{"compound": "HfMoO₄", "space_group": "I4₁/amd, no. 141", "method": "r2SCAN+U", "local magnetic moment on Mo [μB]": 1.31}